Computed values

We ran r2SCAN with HSE06 band edges on α-FeSi2 on Si(111), with segregated Te (remark: this method failed its lab check) and found that its n-type SBH is 0.38 eV and its p-type SBH is 0.74 eV.